Calculated properties

1. CuI, 2D form: r2SCAN+D3(BJ)-ATM CBM depth below vacuum 2.3 eV
2. SrTlO$_2$Br(010) slab (space group P2$_1$/m, monoclinic), film thickness 8.7 Å: DFT (r2SCAN) CBM depth below vacuum 3.3 eV
3. Lu$_2$ZrO$_5$(001) slab (space group Cmcm, orthorhombic), film thickness 16.1 Å: DFT (r2SCAN) CBM depth below vacuum 1.1 eV
4. BaSrCl$_4$(11$\bar{2}$0) slab (space group R$\bar{3}$m, rhombohedral), film thickness 5.0 Å: DFT (PBEsol) CBM depth below vacuum 1.6 eV
5. ZrTeS$_4$ (space group P2/m, monoclinic), 2D form, thickness of 2 layers: HSE06+D3 CBM depth below vacuum 4.6 eV
6. InGaSSe$_2$ (space group R3m, rhombohedral), 2D form, 1L: HSEsol (remark: doubtful) CBM depth below vacuum 3.9 eV
7. HgInPSe(11$\bar{2}$0) slab (space group R3m, rhombohedral), film thickness 12.6 Å: DFT (r2SCAN) CBM depth below vacuum 4.6 eV
8. SnGe$_2$Si$_2$(110) slab (space group C2/m, monoclinic), film thickness: 8.0 Å, termination: H: DFT (r2SCAN) CBM depth below vacuum 3.2 eV
9. alpha-Na$_2$UO$_4$(100) slab, film thickness 8.5 Å: DFT (PBEsol) CBM depth below vacuum 4.1 eV
10. Sr2AuN (space group R-3m), (11-20) surface, 7.6 Å film: vdW-DF2 CBM depth below vacuum 2.9 eV
11. CsGaCl$_3$(010) slab (space group P$\bar{1}$, triclinic), film thickness 6.6 Å: HISS+SOC CBM depth below vacuum 1.3 eV
12. HfZrSSe$_3$, neutral selenium monovacancy (site 1 of 3) in a sheet, 48-atom simulation cell: hybrid DFT (HSE06) (remark: doubtful) CBM depth below vacuum 4.8 eV
13. wurtzite LiBr (space group P63mc), (10-10) surface, 14.3 Å film: PBEsol+D3 CBM depth below vacuum 2.1 eV
14. KTlCl$_2$(110) slab (space group Fm$\bar{3}$m, cubic), film thickness 5.3 Å: hybrid DFT (HSE06) CBM depth below vacuum 1.4 eV
15. ZnPS$_3$ (space group P$\bar{1}$, triclinic), 2D form, thickness of 2 layers: TM CBM depth below vacuum 3.2 eV
16. BaSeS (space group Cmcm, orthorhombic), 2D form, 1L: HSEsol CBM depth below vacuum 3.1 eV